Computed values

[PBEsol+D3] γ-InSe (space group R3m), -1.5% uniaxial strain along [1-100]: volume = 28.3 Å³/atom
[r2SCAN] CaMgRh2N2 (space group P4/mmm): c33 = 654.8 GPa, c44 = 41.52 GPa, ν (Hill average) = 0.325, vL (polycrystal) = 5.829 km s⁻¹, transverse elastic wave velocity in the polycrystal = 2.969 km s⁻¹, elastic-constant Debye temperature TD = 407.6 K
[HISS] Cd3STe2 (space group Cm): volume = 31.3 Å³/atom
[r2SCAN] VPSe (space group Immm) (remark: doubtful): lowest optical phonon frequency at Γ (imaginary shown as negative) = 154.9 1/cm
[HISS] MgYCu2 (space group Fm-3m): density of electronic states g(E) within roughly 0.2 eV on either side of the Fermi level = 0.685 states/eV per atom, average Fermi velocity = 5.646 10⁵ m/s, G_Hill = 14.69 GPa, VRH Young's modulus = 41.10 GPa, c11 = 95.75 GPa, c12 = 53.71 GPa
[PBEsol] Cd2Hg2ZnS5 (space group I-4m2): enthalpy of formation = -0.49 eV/atom
[r2SCAN] Si4C3Ge (space group P-43m), +1% biaxial strain in the (001) plane, other dimensions held: mean nearest-neighbour distance = 2.007 Å, shortest C–neighbor distance in the first coordination shell = 1.978 Å, longest center-to-vertex distance in the C coordination polyhedron = 1.981 Å
[r2SCAN] CoSi2 (cobalt disilicide) (space group Cmce): density of electronic states g(E) within roughly 0.4 eV on either side of the Fermi level = 0.275 states/eV per atom
[r2SCAN] K3AlP2 (space group Ibam) (remark: without LO-TO splitting): maximum zone-center phonon frequency (no LO-TO splitting) = 371 1/cm
[MACE-MPA-0 (machine-learned potential)] Ba2MgAu (space group P3m1): B0 = 12 GPa
[r2SCAN] BaAu2SiTe3Se (space group P1), +1.6% axial strain in the [100] direction (remark: without LO-TO splitting): maximum zone-center phonon frequency (no LO-TO splitting) = 382 1/cm
[PET-OMat-S (machine-learned potential)] Sc2Cd (space group Cmcm), lattice fixed to that of Sc2Zn: lowest optical phonon frequency at Γ (imaginary shown as negative) = 43.65 1/cm
[PBEsol] Cu2CoGeSe4 (space group I-42m): volume = 20.5 Å³/atom
[r2SCAN] BaCdOTe (space group P63mc) (remark: doubtful: two programs disagree under PBEsol): direction-averaged hole mass mh (harmonic mean) = 0.384 mₑ
[r2SCAN] Mo5Pt (space group Cmmm): elastic-constant Debye temperature TD = 345.8 K
[HSE06] TaAu3 (space group P-6m2): theoretical band-gap energy = 0.00 eV